{"compound": "monoclinic Na₁₆Pt₇SnH₁₆F₆₄", "space_group": "C2/m", "method": "r2SCAN", "formation energy [eV per atom]": -2.17}
{"compound": "monoclinic Ca₃Mg₉Al₈Si₁₂O₄₈", "space_group": "C2", "method": "r2SCAN", "density [g/cm³]": 3.57, "energy above competing phases [meV/atom]": 18, "cohesive energy [eV/atom]": 6.19}
{"compound": "tetragonal Ni₇ZnP₂ (116) surface", "space_group": "I4/mmm", "system": "slab: large", "method": "RPBE", "adsorption energy of N by RPBE [eV]": -0.27, "adsorption energy of O by RPBE [eV]": -0.05, "adsorption energy of N less that of O by RPBE [eV]": -0.219}
{"compound": "Zn16Hf7WO32", "space_group": "C2/m", "method": "r2SCAN", "volume [Å³ per atom]": 12.7}
{"compound": "cubic Ti₃Ga₂N", "space_group": "P4₁32", "system": "Sᵢ", "method": "r2SCAN", "remark": "with one N atom pushed out of its site, with the framework broken", "binding energy of one added S atom [eV]": -1.17}
{"compound": "MgPd14Sb", "space_group": "P4/mmm", "method": "r2SCAN", "magnetic moment [μB per atom]": 0.00}
{"compound": "orthorhombic Dy₃S₂Cl₅ (010) surface", "space_group": "Pnma", "method": "r2SCAN+rVV10", "surface energy [J/m²]": 0.33}
{"compound": "rhombohedral UZrC₂", "space_group": "R3̄m", "method": "PBEsol", "volume [Å³ per atom]": 13.7}
{"compound": "tetragonal LaVO4", "space_group": "I41/amd", "system": "Si on V's site", "method": "the study of a defect (r2SCAN, along one configuration coordinate)", "defect's Huang-Rhys factor": 20.7, "room-temperature width of the acceptor's emission band [eV]": 0.694}
{"compound": "orthorhombic Sr₂₃Hf₄OsO₃₂", "space_group": "Cmmm", "method": "r2SCAN", "shear modulus [GPa]": 58, "Young's modulus [GPa]": 145}
{"compound": "orthorhombic Ta₂S", "space_group": "Pbcm", "method": "r2SCAN", "bulk modulus [GPa]": 159}
{"compound": "cubic Sc₁₆Cu₃₂Ga₁₅Si", "space_group": "Im3̄m", "method": "r2SCAN", "magnetic moment [μB per atom]": 0.00}
{"compound": "orthorhombic Ba₂₄CoV₇O₄₀", "space_group": "Imm2", "method": "r2SCAN+U", "formation energy [eV per atom]": -2.90}
{"compound": "tetragonal VCoPt₂", "space_group": "P4/mmm", "method": "r2SCAN", "largest atomic moment [μB]": 1.85, "magnetisation [T]": 0.02, "size of the spin polarisation at Fermi level [%]": 79, "lead of parallel spins over the best other order [meV per magnetic atom]": -124}
{"compound": "Gd2PdSb4", "space_group": "P-4m2", "method": "r2SCAN", "largest atomic moment [μB]": 7.11, "magnetisation [T]": 0.00, "size of the spin polarisation at Fermi level [%]": 0.00, "lead of parallel spins over the best other order [meV per magnetic atom]": -14}
{"compound": "perovskite GdScO₃ (100) surface", "system": "atoms: as cut, against: InP", "method": "r2SCAN", "semilocal ionisation energy [eV]": 7.42, "semilocal electron affinity [eV]": 2.80, "barrier for electrons from InP without a hybrid [eV]": 1.54, "barrier for holes from InP without a hybrid [eV]": 2.05, "limiting barrier from InP without a hybrid [eV]": 1.54}
{"compound": "tetragonal NaZnAs (100) surface", "space_group": "P4/nmm", "system": "against: CdTe", "method": "HSE06, as a correction to r2SCAN+rVV10", "ionisation energy by HSE06 [eV]": 4.09, "electron affinity by HSE06 [eV]": 2.78}
{"compound": "triclinic AuIn₃₁Te₁₆Se₃₂", "space_group": "P1", "system": "NM calculation", "method": "r2SCAN+rVV10", "volume [Å³ per atom]": 33.7}
{"compound": "CuAu-ordered Ga2AsP", "space_group": "P-4m2", "method": "r2SCAN", "volume [Å³ per atom]": 21.4}
{"compound": "monoclinic HgCd₂S₃", "space_group": "Cc", "method": "HSE06", "calculated least direct gap [eV]": 1.49}
{"compound": "rhombohedral CoSc₁₆Ge₁₅O₅₆", "space_group": "R3̄m", "method": "r2SCAN", "density [g/cm³]": 5.19, "energy above competing phases [meV/atom]": 3, "cohesive energy [eV/atom]": 6.00}
{"compound": "tetragonal Ag₂InGaTe₄ (102) surface", "space_group": "I4̄", "method": "r2SCAN+rVV10", "surface energy [J/m²]": 0.43}
{"compound": "rhombohedral V₇Mo (022̄1) surface", "space_group": "R3̄m", "method": "r2SCAN", "surface energy [J/m²]": 2.64}
{"compound": "Mg2HgSe3", "space_group": "I-4m2", "method": "DD-r2SCANH with spin-orbit coupling", "excess of the least direct gap over the band gap by DD-r2SCANH [eV]": 0.00}
{"compound": "cubic NiCd (111) surface", "space_group": "Fd3̄m", "method": "RPBE", "remark": "on the Ni side of (111), C next to Ni, H to Cd and Ni", "energy of CH4's fragments side by side in RPBE [eV]": 0.71}
{"compound": "cubic V₂O₃ (321) surface", "space_group": "Ia3̄", "method": "r2SCAN", "surface energy [J/m²]": 1.47}
{"compound": "orthorhombic K₂C₂O₄ (111) surface", "space_group": "Pbam", "method": "r2SCAN+rVV10", "ionization energy [eV]": 5.14}
{"compound": "tetragonal ZrCuSiP (112) surface", "space_group": "P4/nmm", "method": "r2SCAN", "surface energy [J/m²]": 1.55}
{"compound": "monoclinic Ag₂In₂Te₃S", "space_group": "C2", "method": "an optimally tuned hybrid (PBE-based)", "tuned share of exact exchange at short range [%]": 30.3, "spread of the Wannier function that it's tuned on [Å²]": 3.25}
{"compound": "monoclinic SrAl₂Ge₂O₈", "space_group": "C2/c", "method": "r2SCAN", "formation energy [eV per atom]": -2.67}
{"compound": "hexagonal IrZn₁₅ (112̄0) surface", "space_group": "P6̄m2", "method": "r2SCAN", "surface energy [J/m²]": 0.88}
{"compound": "orthorhombic LaAu (101) surface", "space_group": "Pnma", "method": "r2SCAN", "surface energy [J/m²]": 0.92}